First-principles data

- Tl2CS3 (space group C2/c): r²SCAN+rVV10 Tl root mean square displacement (1D RMSD) at 298 K 0.192 Å, C root mean square displacement (1D RMSD) at 298 K 0.146 Å, S root mean square displacement (1D RMSD) at 298 K 0.170 Å
- BaSn3Te4 (space group #65): HSE06 + SOC n_i(300 K) 3.1e+14 cm^-3, n_i(600 K) 8.5e+16 cm^-3, n_i(900 K) 1.2e+18 cm^-3
- K2Li(NH2)3 (space group #84), n-type conduction: HSE06 + SOC Seebeck coefficient α for a doping density of 1e+18/cm³ at 600 K -501 μV K⁻¹, Seebeck coefficient α for a doping density of 1e+19/cm³ at 600 K -306 μV K⁻¹, Seebeck coefficient α for a doping density of 1e+20/cm³ at 600 K -131 μV K⁻¹
- Ge5TeSe4 (space group C2/m), electrons: HSE06 + SOC Seebeck coefficient α for a doping density of 1e+18/cm³ at 300 K -388 μV K⁻¹, Seebeck coefficient α for a doping density of 1e+19/cm³ at 300 K -220 μV K⁻¹, Seebeck coefficient α for a doping density of 1e+20/cm³ at 300 K -104 μV K⁻¹, Seebeck coefficient α for a doping density of 1e+21/cm³ at 300 K -54 μV K⁻¹
- TaSb3O8 (space group #7): r2SCAN meta-GGA wavenumber of the most intense infrared band 310 cm⁻¹, absolute infrared intensity of the most intense band 1487 km/mol, combined IR intensity of all vibrational modes 15545 km/mol, frequency of the highest polar LO mode 883 cm⁻¹
- fluorite CdF2, n-type conduction: HSE06 + SOC Seebeck coefficient α for a doping density of 1e+18/cm³ at 300 K -382 μV K⁻¹, Seebeck coefficient α for a doping density of 1e+19/cm³ at 300 K -193 μV K⁻¹, Seebeck coefficient α for a doping density of 1e+20/cm³ at 300 K -58 μV K⁻¹
- Cd4TeS3 (space group #160), p-type carriers: r²SCAN + SOC (remark: The undoped crystal's own electrons and holes change the coefficient by 10 μV/K or more up to 10¹⁹ per cm³ at 300 K, up to 10¹⁹ at 600 K and up to 10²⁰ at 900 K, and the second set's often at heavier doping and lower temperature too. Those values, of which some even have their sign reversed, hang on the gap, and on giving electrons and holes the same relaxation time. r2SCAN usually makes a gap too narrow. HSE06 gives these bands a gap of 0.37 eV) Seebeck coefficient α for a doping density of 1e+18/cm³ at 300 K 19 μV K⁻¹, Seebeck coefficient α for a doping density of 1e+19/cm³ at 300 K 161 μV K⁻¹, Seebeck coefficient α for a doping density of 1e+20/cm³ at 300 K 47 μV K⁻¹
- Ga2Ge2O7 (space group C2/m), holes: HSE06 + SOC Seebeck coefficient α for a doping density of 1e+18/cm³ at 600 K 810 μV K⁻¹, Seebeck coefficient α for a doping density of 1e+19/cm³ at 600 K 612 μV K⁻¹, Seebeck coefficient α for a doping density of 1e+20/cm³ at 600 K 415 μV K⁻¹, Seebeck coefficient α for a doping density of 1e+21/cm³ at 600 K 225 μV K⁻¹
- BeP2 (space group #92): r2SCAN meta-GGA (remark: signs depend on the cell's orientation) piezoelectric constant d14 0.0 pC/N
- Ti3SnO8 (space group #71): r2SCAN meta-GGA (remark: has imaginary modes) high-frequency dielectric constant ε_∞ 6.09, RI 2.47, birefringence 0.255, sub-bandgap reflectance 0.179, electronic contribution to the polarizability 19.5 Å³ per formula unit, frequency of the highest polar LO mode 798 cm⁻¹
- AgCuZnSnTe4 (space group #82): r²SCAN+rVV10 mean on-site force constant Φ_ii of Ag 60 N/m, mean on-site force constant Φ_ii of Cu 73 N/m, mean on-site force constant Φ_ii of Zn 76 N/m, mean on-site force constant Φ_ii of Sn 137 N/m, mean on-site force constant Φ_ii of Te 116 N/m
- Bi2O3 (space group Pbcn), electrons: r²SCAN + SOC Seebeck coefficient α for a doping density of 1e+18/cm³ at 600 K -531 μV K⁻¹, Seebeck coefficient α for a doping density of 1e+19/cm³ at 600 K -334 μV K⁻¹, Seebeck coefficient α for a doping density of 1e+20/cm³ at 600 K -152 μV K⁻¹, Seebeck coefficient α for a doping density of 1e+21/cm³ at 600 K -42 μV K⁻¹
- Na2ZnSi2O6 (space group #43): HSE06 hybrid DFT high-frequency dielectric constant ε_∞ 2.43, RI 1.56, birefringence 0.005, sub-bandgap reflectance 0.048, electronic contribution to the polarizability 10.8 Å³ per formula unit
- Sr3CuIrO6 (space group C2/c), at 600 K: r2SCAN meta-GGA frequency at 50% cumulative lattice thermal conductivity for 100 nm grains 67 cm⁻¹, frequency at 90% cumulative lattice thermal conductivity for 100 nm grains 182 cm⁻¹
- pyrochlore Y2Mn2O7: PBEsol+U frequency of the highest polar LO mode 665 cm⁻¹
- La2YScO6 (space group #14), T = 600 K: r2SCAN meta-GGA third-order force as a percentage of the second-order force for classical thermal displacements 20, percentage share of four-phonon interactions in the scattering of heat-conducting phonons 25, coherence contribution to lattice thermal conductivity in percent 39